the aqueous cleavage of the Si-C bond of Si(OH)2F-CH2SiH3 (a cluster model of SiC or SiCO) by F⁻ with NH4⁺, 3 further explicit waters, etchant at 1 mol/L, its parts already together, associative path
functional: B3LYP-D4/C-PCM
remark: this method missed its lab check
rise in G at 25 °C evaluated between the same two points as the ωB97M-V barrier: 170.1 kJ mol⁻¹

aqueous cleavage of the Si-Sb bond of SiF3-SbH2 (a cluster model of antimony-doped silicon) by HF, extra explicit waters: 3, etchant: 1 M, mechanism: associative
functional: B3LYP-D4/C-PCM
remark: this method missed its lab check
rise in G at 25 °C evaluated between the same two points as the ωB97M-V barrier: 80.7 kJ mol⁻¹

Si–N bond-breaking reaction between H3PO4 and SiF3-NHSiF3 (silicon nitride in the cluster approximation) under aqueous conditions, extra explicit waters: 3, etchant: 1 M, mechanism: associative
functional: B3LYP-D4/C-PCM
remark: this method missed its lab check; ωB97M-V's Si-N barriers are far below those from measured etch rates
rise in G at 25 °C evaluated between the same two points as the ωB97M-V barrier: 50.0 kJ mol⁻¹

SiON wet-etch step in which H2PO4⁻ cleaves the Si-O bond of the model cluster Si(NH2)2(OH)-OSiH3 in water, extra explicit waters: 3, etchant: 1 M, mechanism: associative
functional: B3LYP-D4/C-PCM
remark: this method missed its lab check; probably overstates the barrier, as another protonated group would leave first
rise in G at 25 °C evaluated between the same two points as the ωB97M-V barrier: 59.4 kJ mol⁻¹

wet-etch step in which aqueous F⁻ with NH4⁺ cleaves the Si-Si bond of SiH2(OH)-SiH3 (cluster model of Si), explicit solvation by 3 extra waters, 1 molar etchant in preassociated form, associative channel
functional: B3LYP-D4/C-PCM
remark: this method missed its lab check
rise in G at 25 °C evaluated between the same two points as the ωB97M-V barrier: 78.2 kJ mol⁻¹

aqueous SiH2(OH)-Ge(SiH3)3 + F⁻ reaction (Si–Ge cleavage, SiGe cluster model), extra explicit waters: 3, etchant: 1 M, mechanism: associative
functional: B3LYP-D4/C-PCM
remark: this method missed its lab check; ωB97M-V's barriers for Ge and SiGe are far above those from measured etch rates
rise in G at 25 °C evaluated between the same two points as the ωB97M-V barrier: 51.5 kJ mol⁻¹

the aqueous cleavage of the Si-C bond of SiF3-CH2SiH3 (a cluster model of SiC or SiCO) by two HF, 3 further explicit waters, etchant at 1 mol/L, its parts already together, associative path
functional: B3LYP-D4/C-PCM
remark: this method missed its lab check
rise in G at 25 °C evaluated between the same two points as the ωB97M-V barrier: 155.2 kJ mol⁻¹

aqueous cleavage of the Si-O bond of Si(OH)3-OAs(OH)2 (a cluster model of arsenic-doped oxide) by water (helped by NH3), extra explicit waters: 3, etchant: 1 M, mechanism: associative
functional: B3LYP-D4/C-PCM
remark: this method missed its lab check
rise in G at 25 °C evaluated between the same two points as the ωB97M-V barrier: 56.1 kJ mol⁻¹

aqueous cleavage of the Si-Si bond of Si(OH)F-Si on an edge of a ten-atom cage cut from silicon and capped with H, as on a (100) face (a cluster model of silicon) by acid hydrolysis with H3O⁺, extra explicit waters: 3, etchant: 1 M, mechanism: associative
functional: B3LYP-D4/C-PCM
remark: this method missed its lab check; probably too high, as the hydronium must stay beside the bond
rise in G at 25 °C evaluated between the same two points as the ωB97M-V barrier: 138.0 kJ mol⁻¹

cleavage of the Si–C bond in Si(OH)3-CH3, a molecular model of low-k organosilicate glass, by aqueous HF, associative path, 1 extra explicit water, 1 M etchant
functional: B3LYP-D4/C-PCM
remark: this method missed its lab check
rise in G at 25 °C evaluated between the same two points as the ωB97M-V barrier: 184.5 kJ mol⁻¹

combined attack of HF and H3O⁺ on an InCl2(H2O)-OIn(OH)2(H2O) cluster representing In2O3 with In–O bond rupture in aqueous medium, extra explicit H2O: 3, etchant: 1 mol/L, preassociated, pathway: metal binds incoming ligand first
functional: B3LYP-D4/C-PCM
remark: this method missed its lab check; the metal has fewer neighbors than in many solids, so may react far more easily than its film; the metal may hold too few waters; ωB97M-V's barriers on metals are below measured ones; forms with a further bridge, which can be much lower, were left out
rise in G at 25 °C evaluated between the same two points as the ωB97M-V barrier: 39.0 kJ mol⁻¹

the aqueous cleavage of the B-O bond of B(OH)2-OSi(OH)3 (a cluster model of borosilicate glass) by HF2⁻, 1 further explicit water, etchant at 1 mol/L, associative path
functional: B3LYP-D4/C-PCM
remark: this method missed its lab check; with so few waters the barrier may be far off
rise in G at 25 °C evaluated between the same two points as the ωB97M-V barrier: 46.4 kJ mol⁻¹

ScCl2(H2O)–NHSc(OH)2(H2O) + H2O (aqueous Sc–N cleavage, ScN cluster model), microsolvated by 3 additional waters, hydrolysis in pure water
functional: B3LYP-D4/C-PCM
remark: this method missed its lab check; the metal has fewer neighbors than in many solids, so may react far more easily than its film; the metal may hold too few waters; ωB97M-V's barriers on metals are below measured ones; forms with a further bridge, which can be much lower, were left out
rise in G at 25 °C evaluated between the same two points as the ωB97M-V barrier: 64.4 kJ mol⁻¹

Si-O bond cleavage of Si(OH)F2-OH by aqueous HF together with H3PO4, explicit solvation by 3 extra waters, 1 molar etchant in preassociated form, associative channel
functional: B3LYP-D4/C-PCM
remark: this method missed its lab check
rise in G at 25 °C evaluated between the same two points as the ωB97M-V barrier: 28.9 kJ mol⁻¹

aqueous cleavage of the Ti-N bond of Ti(OOH)(OH)2-NHTi(OH)3 (a cluster model of titanium nitride in peroxide) by H2O2 (keeping its O-O bond), with 3 extra explicit water molecules and 1 M etchant, route where the new group first attaches to the metal
functional: B3LYP-D4/C-PCM
remark: this method missed its lab check; the vibrations don't confirm a saddle; the metal has fewer neighbors than in many solids, so may react far more easily than its film; the metal may hold too few waters; ωB97M-V's barriers on metals are below measured ones; forms with a further bridge, which can be much lower, were left out
rise in G at 25 °C evaluated between the same two points as the ωB97M-V barrier: 49.6 kJ mol⁻¹

Si-H bond oxidation by ClO⁻ in water (Si cluster model Si(SiH3)(OH)2-H), stepwise oxidative pathway, 1 M etchant, 3 added explicit waters
functional: B3LYP-D4/C-PCM
remark: this method missed its lab check; only the oxidant's O transfer was searched, and its Cl transfer may be much faster
rise in G at 25 °C evaluated between the same two points as the ωB97M-V barrier: 54.9 kJ mol⁻¹

the aqueous cleavage of the Mo-O bond of MoO2(OH)-OMoO2OH (a cluster model of MoO3) by HCl, 3 further explicit waters, etchant at 1 mol/L, its parts already together, a path on which the metal first binds the new group
functional: B3LYP-D4/C-PCM
remark: this method missed its lab check; the metal has fewer neighbors than in many solids, so may react far more easily than its film; the metal may hold too few waters; ωB97M-V's barriers on metals are below measured ones; forms with a further bridge, which can be much lower, were left out
rise in G at 25 °C evaluated between the same two points as the ωB97M-V barrier: 52.3 kJ mol⁻¹

the aqueous cleavage of the Si-O bond of Si(OSiH3)2(CH3)-OSiH3 (a cluster model of a low-k organosilicate) by HF with H3O⁺, 3 further explicit waters, etchant at 1 mol/L, its parts already together, associative path
functional: B3LYP-D4/C-PCM
remark: this method missed its lab check
rise in G at 25 °C evaluated between the same two points as the ωB97M-V barrier: 93.0 kJ mol⁻¹

Ga(OH)F(H2O)–NHGa(OH)2(H2O) + H2O (aqueous Ga–N cleavage, GaN cluster model), microsolvated by 3 additional waters, hydrolysis in pure water
functional: B3LYP-D4/C-PCM
remark: this method missed its lab check; the metal has fewer neighbors than in many solids, so may react far more easily than its film; the metal may hold too few waters; ωB97M-V's barriers on metals are below measured ones; forms with a further bridge, which can be much lower, were left out
rise in G at 25 °C evaluated between the same two points as the ωB97M-V barrier: 62.4 kJ mol⁻¹

the aqueous cleavage of the Ge-O bond of Ge(GeH3)(OH)2-OGeH3 (a cluster model of germanium's native oxide) by HF2⁻, 3 further explicit waters, etchant at 1 mol/L, associative path
functional: B3LYP-D4/C-PCM
remark: this method missed its lab check
rise in G at 25 °C evaluated between the same two points as the ωB97M-V barrier: 47.4 kJ mol⁻¹

the aqueous cleavage of the Si-N bond of Si(OSiH3)3-NHSiH3 (a cluster model of silicon oxynitride) by H2PO4⁻, 3 further explicit waters, etchant at 1 mol/L, associative path
functional: B3LYP-D4/C-PCM
remark: this method missed its lab check; ωB97M-V's Si-N barriers are far below those from measured etch rates
rise in G at 25 °C evaluated between the same two points as the ωB97M-V barrier: 62.6 kJ mol⁻¹

W–O bond cleavage in WO2(OH)-OWO2OH (a cluster model of WO3) by H3PO4 in aqueous solution, without additional explicit water molecules, etchant 1 mol L⁻¹, route in which the metal binds the incoming group first
functional: B3LYP-D4/C-PCM
remark: this method missed its lab check; rough, as its top isn't a saddle; the metal has fewer neighbors than in many solids, so may react far more easily than its film; the metal may hold too few waters; ωB97M-V's barriers on metals are below measured ones; forms with a further bridge, which can be much lower, were left out
rise in G at 25 °C evaluated between the same two points as the ωB97M-V barrier: 20.6 kJ mol⁻¹

aqueous cleavage of the Si-C bond of Si(OH)F2-CH2SiH3 (a cluster model of SiC or SiCO) by OH⁻ with N(CH3)4⁺, explicit solvation by 3 extra waters, 1 molar etchant in preassociated form, associative channel
functional: B3LYP-D4/C-PCM
remark: this method missed its lab check
rise in G at 25 °C evaluated between the same two points as the ωB97M-V barrier: 136.3 kJ mol⁻¹

Si(GeH3)(OH)2-GeH3 + HO2⁻ reaction in aqueous solution (Si–Ge bond oxidation, SiGe cluster model), stepwise oxidation mechanism, +1 explicit H2O, 1 M etchant
functional: B3LYP-D4/C-PCM
remark: this method missed its lab check; with so few waters the barrier may be far off; ωB97M-V's barriers for Ge and SiGe are far above those from measured etch rates
rise in G at 25 °C evaluated between the same two points as the ωB97M-V barrier: 37.4 kJ mol⁻¹